DFT results

## Sr2MgB2O6 (C2/m), ion: H, by: interstitial
the learned potential PET-MAD (on structures that it relaxed and DFT didn't) results
H interstitial migration energy E_m (machine learning interatomic potential): 0.40 eV

## LaScMg2 (Fm-3m), ion: H, by: interstitial
the learned potential PET-MAD (on structures that it relaxed and DFT didn't) results
H interstitial migration energy E_m (machine learning interatomic potential): 0.31 eV
MLFF-predicted migration energy E_m for 3D diffusion of H_i: 0.32 eV